According to PW91, Co4HfZrSi4 (Cmmm) (+5.4% shear strain between [010] and [100]) has an average DOS within approximately ±0.2 eV of the Fermi level of 0.499 states/eV per atom. According to HSE06@PBE, NaCl-type TlI has a theoretical VBM–CBM gap of 2.72 eV. Measurements on TlI (Cmcm) find a band gap of 2.79 eV. At the PBE level, Sb4Bi3Br3 (C2/m) (at 2 GPa) shows a longest Bi–X distance (X = first-shell neighbor) of 3.173 Å and a volume strain ε_V of -9.811 %. According to rigid-ion Morse (force field), ZnMgO2 (P3m1, No. 156) (+0.5% biaxial strain in the (0001) plane) has a strain energy per atom of 0.283 meV/atom and a ⟨σ_∥⟩ (tension positive) of 0.733 GPa. According to PBE, CaFe2In3Al6 (P6/mmm) has a cell length a of 8.559 Å and a unit-cell parameter c of 3.841 Å. According to PBE, PtIrSi2 (Pmn21) (-1% biaxial strain in the (001) plane) has an average DOS within approximately ±0.2 eV of the Fermi level of 0.142 states/eV per atom, a strain energy per atom of 3.359 meV/atom and a ⟨σ_∥⟩ (tension positive) of -3.645 GPa. According to PBE, PbAl2HfO6 (Imm2) has an atomic volume of 10.9 Å³ per atom. At the PBE level, YCa (Pm-3m, No. 221) shows an atomic volume of 35.8 Å³ per atom. At the PBEsol level, SrZrO3 (Pnma) (remark: doubtful) shows an orientationally averaged effective hole mass (harmonic average) of 3.266 m0. At the r2SCAN level, TiSiC2 (P3m1, No. 156) shows an orientationally averaged effective hole mass (harmonic average) of 0.727 m0. At the LDA level, TiZrSi2 (Pmc21, No. 26) (-1% uniaxial strain along [100]) shows an average DOS within approximately ±0.2 eV of the Fermi level of 0.311 states/eV per atom, a strain energy per atom of 1.132 meV/atom and an axial stress under uniaxial loading (tensile positive) of -2.092 GPa. At the MACE-MPA-0 (machine-learned potential) level, PtMnTe2 (P-3m1, No. 164) shows an atomic volume of 22.9 Å³ per atom.